First-principles data

transition-state theory on HSE06-D3(BJ)//r²SCAN+rVV10 with a ωB97M-V cluster correction predicts that the reaction SiH3CH3(g) → SiH2CH3* + H* (dissociative adsorption) at the two atoms of one dimer (bare Si and bare Si) on H/Si(001)-(2×1), H-covered everywhere but the reaction site (surface supercell of 2.36 nm²) (remark: r2SCAN+rVV10 missed its lab check on barriers) has a log10 of the rate in s⁻¹ per unoccupied site for gas-phase reactant at 1 Torr crossing the barrier at 400 °C of 2.5, a log10 of the rate in s⁻¹ per unoccupied site for gas-phase reactant at 1 Torr crossing the barrier at 600 °C of 2.3, a log10 of the rate in s⁻¹ per unoccupied site for gas-phase reactant at 1 Torr crossing the barrier at 800 °C of 2.3, a log10 of the rate in s⁻¹ per unoccupied site for gas-phase reactant at 1 Torr crossing the barrier at 1000 °C of 2.2, a log10(k/s⁻¹) from the adsorbed state at 400 °C of 9.5 and a log10(k/s⁻¹) from the adsorbed state at 600 °C of 10.0. r²SCAN with semicore states gives an O atom (bonded to 1 In and 3 Ga at 1.89 to 2.36 Å) in a-InGaZnO$_4$ (defect-free, melt-quenched sample 6) (remark: such values missed their lab check; a learned potential made the glass) a ¹⁷O quadrupole coupling C_Q (eQV_zz/h) of -3.25 MHz. r²SCAN+rVV10 on rev-vdW-DF2 geometries gives an ordered monolayer of the alkene C13H26 (Ge-H* + R-CH=CH2 → Ge-CH2CH2R*, R = undecyl) on Ge(100)-(2×1), with one H on each dimer atom (3.13 molecules per nm², 1 per cell) (remark: this kind of calculation missed its lab check; such changes were mostly too negative) a work function shift ΔΦ on coating (vacuum-level step, excluding band bending) of -0.58 eV. RPBE//rev-vdW-DF2 gives *AlH$_2$F → *AlHF + *H over Rh(111) a TS energy vs. gas-phase reactant of -2.91 eV. HSE06 + Boltzmann transport with a constant relaxation time predicts that Pt9Cu3B5 (P-62m) (r2SCAN structure) (remark: the same calculation in r2SCAN missed its lab check on Hall coefficients for a constant mean free path; the mean Hall coefficient's sign depends on the scattering that is assumed; so anisotropic that a polycrystal's value can lie far from the mean) has a 295 K ordinary Hall coeff. (low field, B along a, − for electrons, + for holes) of -0.220 ×10⁻¹⁰ m³/C, a low-field ordinary R$_H$ (295 K, H ∥ c) of 10.1 ×10⁻¹⁰ m³/C and a directionally averaged low-field Hall coefficient R$_0$ at T = 295 K of 3.23 ×10⁻¹⁰ m³/C. ωB97X-D3(BJ) predicts that the transition state of the gas-phase protolysis Cu(acac)2 + HI → Cu(acac)I + Hacac (doublet path; Hacac: acetylacetone (enol), acac: acetylacetonate) has a length of the forming H–O bond of 1.10 Å and a Mayer bond index for the forming H-O bond of 0.57. PBE0-D3(BJ)//ωB97X-D3(BJ) gives the entrance-channel complex of the gas-phase SiH(CH$_3$)$_3$ + BH$_3$ → SiH$_2$(CH$_3$)$_2$ + BH$_2$CH$_3$ exchange reaction (multiplicity = 1) (remark: not checked against measurements) an enthalpy relative to the separated reactants at 298 K of -79.2 kJ/mol. r²SCAN+rVV10 gives a surface O atom (bonded to Si, and to Hf of the adsorbate; 0.4 Å below the adsorbate-free surface's top heavy atom) beside the adsorbed product of the step O-Hf(NEtMe)3* + H → O-Hf(NEtMe)2(NMeCHMe)* + H2 (earlier: Hf(NEtMe)4 binds at O-H and loses NEtMe as HNEtMe) on α-cristobalite SiO2(101) with 4.9 single silanols per nm² (coverage 0.61 per nm²) (remark: the product may have lower forms) a length of the O–Si bond of 1.59 Å and an O–Hf bond length to the adsorbate of 1.99 Å. HSE predicts that an Os dopant on a Si site (OsSi) in β-trisilicon tetranitride (P6$_3$/m, no. 176) (net spin moment: 1 μB for charge +1, 0 μB for charge 0) has a (+1/0) CTL above the VBM of 1.51 eV and a (+1/0) CTL below the CBM of 4.25 eV. one-shot HSE06 on r²SCAN+rVV10 orbitals and geometries predicts that free-standing TiO$_2$(001) (α-PbO$_2$-type parent phase, Pbcn, No. 60, thickness of 3 cation layers) (4.5 x 5.5 x 4.9 Å reference cell for hkl, uncovered surfaces) (remark: this method missed its lab check; the k-mesh can miss a band edge) has a bulk-referenced ionization potential (average of the two surfaces) of 8.16 eV. r²SCAN + Boltzmann transport with a constant mean free path gives Ti2Ni-type Hf$_2$Co (r2SCAN lattice parameters and atomic positions) (remark: not checked against measurements) a transverse Lorentz-force magnetoresistance Δρ/ρ (mean over three axes, B × MFP = 100 T nm) of 2.2 %, a transverse Lorentz-force magnetoresistance Δρ/ρ (mean over three axes, B × MFP = 1000 T nm) of 50 %, a longitudinal orbital magnetoresistance Δρ/ρ at Bℓ = 100 T nm, averaged over three axes of 0.38 % and a longitudinal orbital magnetoresistance Δρ/ρ at Bℓ = 1000 T nm, averaged over three axes of 3.8 %. RPBE gives the vacancy–Ag complex (VTi–AgTi) in rock salt titanium(III) nitride (Fm-3m, no. 225) (in the lowest-lying minimum on its diffusion path) (remark: a rival form or path lies close; not checked against measurements) a V$_{rel}$ of 4.4 Å3. optB88-vdW//rev-vdW-DF2 predicts that AlH(CH3)2Br adsorbed on Al-terminated Al3Ta(110) (remark: the same calculation in rev-vdW-DF2 missed its lab check) has a formation energy referenced to solid Al and gas-phase HBr, CH$_4$ and H$_2$ of -1.72 eV. rev-vdW-DF2 gives the reaction Al(CH3CH(CH2)CH3)2(Cp)* → Al(CH3CH(CH2)CH3)(Cp)* + CH3CH(CH2)CH3* on Al/Sc-terminated Al3Sc(111) (remark: this method missed its lab check) a forward activation barrier from the adsorbed reactant of 0.55 eV and a TS energy vs. gas-phase reactant of -1.03 eV. r²SCAN + T-matrix and Boltzmann transport predicts that substitutional F (FC) in carbon (Fd-3m, no. 227) (defect charge +1, concentration 1e20 cm⁻³, carrier-phonon scattering not included) (remark: this method missed its lab check on dopants that give free carriers) has a κ$_{ph}$ at T = 200 K of 1220 W/m-K, a κ$_{ph}$ at T = 400 K of 534 W/m-K and a κ$_{ph}$ at T = 600 K of 446 W/m-K. PBEsol on r²SCAN+rVV10 geometries predicts that an m-ZrO$_2$ (001) slab in vacuum (P21/c, 6 cation layers) (2 substitutional (NH)_O per 27 Å² of each surface) (remark: not checked against measurements) has a γ$_{surf}$ (mean of both faces, relative to the crystal and free NH3 and H2O at 0 K) of 2.67 J m-2, an energy with respect to the bulk monoclinic (P21/c) phase and isolated NH$_3$ and H$_2$O molecules at 0 K of 744.9 meV per cation and a reaction energy relative to the bare film per O replaced by NH, with NH$_3$ consumed and H$_2$O released (negative if favorable) of 0.939 eV. r²SCAN + T-matrix and Boltzmann transport gives an As dopant on an O site (AsO) in B1 magnesium monoxide (defect charge -1, concentration 1e20 cm⁻³, carrier-phonon scattering not included) (remark: this method missed its lab check on dopants that give free carriers; the defect's scattering is probably a little low) a loss of lattice thermal conductivity (LTC) at 300 K of 34 % and an increase in thermal resistivity at 300 K of 9.6 m K/kW. r²SCAN + Landauer transport gives the Σ9(111)/(-1-15)[1-10] asymmetric tilt GB in fcc Ag (remark: this method missed its lab check) a RA product of 0.119 fΩ m², an average electron reflection coefficient of 9.39 % and a G/A (Landauer) of 0.7863 ×10¹⁵ S/m². r²SCAN+rVV10 predicts that vacancy-compensated Mn-doped Hf$_{0.5}$Zr$_{0.5}$O$_2$ (monoclinic, P21/c) with 9.38% Mn on cation sites and 4.69% vacancies on O sites (no applied stress, one SQS realization with cell contents Zr$_{15}$Hf$_{14}$Mn$_3$O$_{61}$) (remark: not checked against measurements) has a min(a$_{pc}$, b$_{pc}$, c$_{pc}$) of 5.136 Å, an intermediate edge length of the pseudocubic cell of 5.150 Å and a largest pseudocubic lattice parameter of 5.299 Å. ωB97X-D3(BJ) predicts that gaseous Pd(allyl) (name: (allyl)palladium) has a Hirshfeld partial charge on palladium of 0.35 e, a net Hirshfeld charge on the allyl ligand of -0.35 e, a Hirshfeld ρ$_s$(Pd) of 0.47 and a Hirshfeld spin population on the allyl ligand of 0.53. HSE gives a substitutional nitrogen impurity (N_O) in amorphous Ga$_2$O$_3$ (at an O site with original Ga–O bond lengths of 1.86, 1.94, 2.05 and 2.08 Å) (remark: a learned potential made the glass; not checked against measurements, and a related check on crystals missed; one site in one model) a reaction energy E$_r$ for occupying the vacant O site from ½N$_2$ (charge state going from 0 to -1, electron chemical potential at the CBM, negative if downhill) of -0.59 eV and a reaction energy E$_r$ for occupying the vacant O site from ½N$_2$ (charge state going from +2 to -1, electron chemical potential at the CBM, negative if downhill) of -1.80 eV. CCSD(T)//ωB97X-D3(BJ) gives the gas-phase dissociative ionization e⁻ + AlCpH2 → AlCpH + H⁺ + 2 e⁻ (remark: not checked against measurements) a thermodynamic threshold energy at 0 K of 16.96 eV. PBEsol ΔSCF on r²SCAN+rVV10 geometries gives a C atom (bonded to 3 H, and to 3 Ru of the surface) of intact adsorbed CH2 on Ru(0001)-(1×1)-H with H in all fcc hollows (0.99 nm⁻² coverage) (remark: not checked against measurements; a bond of the surface opens) a C 1s binding energy shift relative to C bonded to 4 H in gas-phase CH$_4$, with the work function of the adsorbate-free surface added of -1.76 eV. transition-state theory on rev-vdW-DF2//r²SCAN+rVV10 (no better than guessing on published processes) gives the initial uptake of (2,4-dimethylpentadienyl)(ethylcyclopentadienyl)ruthenium after the inhibitor butanal (100 Pa; a full layer wherever it stays) on bare TiN(100) versus amorphous SiO2 with 4.1 OH per nm² (precursor at 10 Pa) (remark: this method missed its lab check on sticking probabilities; first steps on ideal surfaces, not a film's selectivity; one patch of a glass that a learned potential made; the limits are for a further step that takes 1 s or no time; the slab has a lower form; this approach missed its lab check on selectivity; uptake on SiO2 is rough; uptake on TiN(100) may be too low) a lower limit of lg(r_TiN(100)/r_SiO$_2$) at 150 °C of -76.9 and an upper limit of lg(R_TiN(100)/R_SiO$_2$) at T = 150 °C of -67.5. r²SCAN+rVV10 predicts that wurtzite ZnO with 33.3% Ca on the cation sublattice (σ = 0, Zn$_{32}$Ca$_{16}$O$_{48}$ SQS (one configuration), lowest path found for P reversal of 48 f.u., no constraint on the path) has a transition-state cell volume normalised by the number of cation sites of 26.46 Å3, a transition-state c/a ratio of 1.467 and a calculated VBM–CBM gap (at the transition state) of 2.08 eV. ωB97M-V//ωB97X-D3(BJ) gives the gas-phase dissociation Mo(NtBu)⁻ → Mo + NtBu⁻ (remark: not checked against measurements; unsure, as CCSD(T) disagrees) an E$_{diss}$ at 0 K of 3.85 eV. ωB97X-D3(BJ) gives gaseous SnCl4(NH3) (name: amminetetrachlorotin) a Hirshfeld partial charge on tin of 0.52 e, a partial charge per Cl atom (Hirshfeld) of -0.21 e and a net Hirshfeld charge on coordinated NH₃ of 0.27 e. r²SCAN gives BaCu$_2$P$_4$ (Fddd, no. 70) (crystal structure from r²SCAN, cell edges a, b, c in order of increasing length) a Sharvin conductance per unit area through the (001) plane of 0.0738 ×10¹⁵ S/m², a Sharvin conductance per unit area through the (100) plane of 0.0706 ×10¹⁵ S/m², a Sharvin conductance per unit area through the (010) plane of 0.0772 ×10¹⁵ S/m², a Sharvin conductance per unit area through the (110) plane of 0.0762 ×10¹⁵ S/m², a Sharvin conductance per unit area through the (101) plane of 0.0716 ×10¹⁵ S/m² and a Sharvin conductance per unit area through the (011) plane of 0.0798 ×10¹⁵ S/m². RPBE//rev-vdW-DF2 gives loss of a C atom from CCCC* to the Si-terminated TaSi$_2$(10-12) surface, leaving CCC* + C* (remark: not checked against measurements; the surface itself rearranges) a reaction energy at infinite separation of the adsorbed species of 0.60 eV. LAK on r²SCAN geometries predicts that an In atom (bonded to 5 O; 3.17 Å from the defect) at an O vacancy (charge +2; the missing O was bonded to 2 In and 2 Zn; nearest metals Zn at 2.1 Å, In at 2.4 Å, In at 2.5 Å, Zn at 2.5 Å and In at 3.2 Å) in amorphous In-Ga-Zn oxide (In:Ga:Zn = 3:1:2) (remark: such values missed their lab check, which had only other elements; a learned potential made the glass) has a ¹¹⁵In nuclear quadrupole coupling constant (C_Q) of -320 MHz. PBE0-D3(BJ)//ωB97X-D3(BJ) gives the electron-induced loss of a singly charged oxygen cation from gas-phase WO$_2$(NH$_2$) leaving neutral WO(NH$_2$) and 2 free electrons (remark: not checked against measurements) a thermodynamic threshold energy at 0 K of 21.14 eV. rev-vdW-DF2 gives the elementary step CH$_2$CHCH$_2$* → CH$_2$CHCH* + H* on the Si-terminated (111) surface of CoSi$_2$ at a preadsorbed Si coverage of 16.1 nm⁻² (A = 1.12 nm²) a C–H distance in the transition state, breaking bond of 1.49 Å, an absolute value of the transition-state imaginary frequency, frozen slab of 1147 cm^-1, a net Bader charge of the adsorbate at the transition state of -1.18 e and a ZPE correction to the forward barrier of -0.21 eV.